DFT results

With MACE-MPA-0 (machine-learned potential), we obtain for Co₂PdSn₄ (R3̄m, no. 166) (+2.25% biaxial strain in (0001), no Poisson relaxation) (remark: without LO-TO splitting) an ω_max(Γ) of 180 1/cm.
With r2SCAN meta-GGA, we obtain for La₂PtAl₃ (R3̄m, no. 166) (at 1 GPa) (remark: without LO-TO splitting) an ω_max(Γ) of 315 1/cm.
Calculations on ordered BePbP₁.₅Sb₀.₅ (C2, no. 5) with HSE06 hybrid DFT (remark: without LO-TO splitting) yield an ω_max(Γ) of 569 1/cm.
With MACE-MPA-0 (machine-learned potential), we obtain for V₂InN (R3̄m, no. 166) (remark: without LO-TO splitting) an ω_max(Γ) of 399 1/cm.
With MACE-MPA-0 (machine-learned potential), we obtain for SrMgZrPt2 (I-4m2) (remark: without LO-TO splitting) an ω_max(Γ) of 262 1/cm.
With r2SCAN meta-GGA, we obtain for HfV₃P₂ (I4mm, no. 107) (-0.75% (110) biaxial strain) (remark: without LO-TO splitting) an ω_max(Γ) of 435 1/cm.
With DFT (PBEsol), we obtain for NiWF₆ (R3̄, no. 148) (remark: without LO-TO splitting) an ω_max(Γ) of 571 1/cm.
With DFT (PBEsol), we obtain for CsRbH4N2 (Pm) (-3% biaxial strain in the (001) plane) (remark: without LO-TO splitting) an ω_max(Γ) of 3346 1/cm.
Calculations on V2TiReS8 (Pmm2) with r2SCAN+D3(BJ) (remark: without LO-TO splitting) yield an ω_max(Γ) of 459 1/cm.
Calculations on TiCu5 (Cmmm) (on the lattice of TiPt5) with SevenNet-l3i5 (machine-learned potential) (remark: without LO-TO splitting) yield an ω_max(Γ) of 142 1/cm.
With MACE-MPA-0 (machine-learned potential), we obtain for Ca₂ZnAl₃ (R3̄m, no. 166) (remark: without LO-TO splitting) an ω_max(Γ) of 261 1/cm.
Calculations on NiAsTe (Pmn21) (on the lattice of NiAsSe) with r2SCAN meta-GGA (remark: without LO-TO splitting) yield an ω_max(Γ) of 304 1/cm.